Computed values

HSE predicts that a near-interface V_O for SiO2 on polar 4H-SiC faces, model 3 (3.2 Å into a-SiO2 from interface 1 (a-SiO2 on Si-face (0001) 4H-SiC), 2 Si neighbors) (remark: one site in one model; one charge is only metastable; this method missed its lab check; includes rebonding) has a Franck–Condon level for -1 → 0 above the valence band top of 4H-SiC of 1.57 eV, a relaxation energy after the vertical transition from charge -1 to 0 of 4.10 eV and a ΔQ (0/-1) of 8.5 amu^½ Å.